We ran optB88-vdW on the (100) surface plane of ZrCuSiAs [P4/nmm, no. 129] (3.6 Å film) and found that its DOS near EF (about ±0.2 eV) is 0.681 states/eV per atom.
When the (001) surface of CuSe2 [Pa-3] (9.0 Å film) is calculated with PBE, the DOS near EF (about ±0.2 eV) is 0.648 states/eV per atom.